Calculated properties

* aluminium antimonide (AlSb) [F-43m], fully relaxed (111)[11-2] shear deformation: r²SCAN shortest Al–Sb bond length at peak stress among bonds present in the unstrained crystal 2.66 Å, d<sub>max</sub>(Al–Sb) at peak stress over pairs that are neighbors at zero strain 2.74 Å